Computed values

With SevenNet-l3i5 (machine-learned potential), we obtain for Bi$_{4}$Cd$_{5}$Sr (P$\bar{3}$m1) (remark: without LO-TO splitting) a highest phonon wavenumber at q = 0 (without LO–TO splitting) of 97 cm^-1.
With SevenNet-l3i5 (machine-learned potential), we obtain for CoPtCu5 (R3m) (-1.2% biaxial strain in the (0001) plane) a volume of 12 Å³/atom.